Simulation summary

* Al4RuMo (100) (Cmmm, No. 65), thickness t = 6.8 Å: PET-OMat-S (machine-learned potential) γ_surf 1.56 J m⁻²
* NiAs-type titanium monoselenide (11-20) (P63/mmc, No. 194), thickness t = 8.4 Å: SevenNet-0 (machine-learned potential) γ_surf 0.62 J m⁻²
* scandium monoselenide (ScSe) (P-6m2, No. 187), (11-20) facet, thickness t = 12.6 Å: r2SCAN meta-GGA γ_surf 0.82 J m⁻²
* HgZnS2 (Pmc21), (010) surface, 6.9 Å film: SevenNet-l3i5 (machine-learned potential) γ_surf 0.18 J m⁻²
* PtLaAs (110) (I41md, No. 109), thickness t = 7.4 Å: r2SCAN meta-GGA γ_surf 1.02 J m⁻²
* AlGa3P2Sb2 (11-20) (P3m1, No. 156), thickness t = 4.1 Å: r2SCAN meta-GGA γ_surf 0.43 J m⁻²
* W4TaTi3 (100) (Cmm2, No. 35), thickness t = 7.9 Å: r2SCAN meta-GGA γ_surf 2.92 J m⁻²
* K2CdCl4 (C2/m), (100) surface, 17.2 Å film: DFT-LDA (remark: doubtful: it includes the strain energy of another functional's geometry) γ_surf 0.21 J m⁻²
* In2V4CN (10-10) (P-3m1, No. 164), thickness t = 5.2 Å: GGA-PBEsol γ_surf 2.53 J m⁻²
* RuIrCuAl (P4mm), (110) surface, 8.1 Å film: HSE06 hybrid DFT (remark: doubtful: it includes the strain energy of another functional's geometry) γ_surf 2.17 J m⁻²
* SrGeV2O8 (C2/m), (100) surface, 8.4 Å film: r2SCAN meta-GGA γ_surf 1.89 J m⁻²
* Cu2Sr3O5 (010) (Immm, No. 71), thickness t = 3.9 Å: GGA-PBEsol γ_surf 1.05 J m⁻²
* Mo3Nb2Ta (101) (P4/mmm, No. 123), thickness t = 12.1 Å: HSE06 hybrid DFT (remark: doubtful: it includes the strain energy of another functional's geometry) γ_surf 3.25 J m⁻²
* SnMn (10-10) (P6/mmm, No. 191), thickness t = 12.3 Å: HISS (remark: doubtful: it includes the strain energy of another functional's geometry) γ_surf 0.38 J m⁻²
* HfW3C4 (C2/m), (010) surface, 7.8 Å film: HSE06 hybrid DFT (remark: doubtful: it includes the strain energy of another functional's geometry) γ_surf 3.06 J m⁻²
* Pb5S4Se (I4/m), (100) surface, 9.4 Å film: SCAN+rVV10 (remark: doubtful: it includes the strain energy of another functional's geometry) γ_surf 0.42 J m⁻²
* Ag2LaSrGe2 (11-20) (P-3m1, No. 164), thickness t = 4.5 Å: PET-OMAD-S (machine-learned potential) γ_surf 0.97 J m⁻²
* Ti4TaRu (C2/m), (010) surface, 8.9 Å film: GGA-PBEsol γ_surf 2.21 J m⁻²
* WSc6Sb2 (10-10) (P-62m, No. 189), thickness t = 13.1 Å: r2SCAN meta-GGA γ_surf 1.03 J m⁻²
* nickel arsenic sulfide (NiAsS) (Pca21, No. 29), (100) facet, thickness t = 8.4 Å: r2SCAN meta-GGA γ_surf 0.47 J m⁻²
* BiSc2SbO8 (100) (Cmmm, No. 65), thickness t = 10.0 Å: LAK (remark: doubtful: it includes the strain energy of another functional's geometry) γ_surf 1.80 J m⁻²
* MnFe3Ni (I4mm), (110) surface, 3.9 Å film: MEAM (force field) γ_surf 1.99 J m⁻²
* In8Au (100) (I4/mmm, No. 139), thickness t = 9.8 Å: HISS (remark: doubtful: it includes the strain energy of another functional's geometry) γ_surf 0.36 J m⁻²
* Ni8Pt (100) (I4/mmm, No. 139), thickness t = 15.0 Å: MEAM (force field) γ_surf 1.88 J m⁻²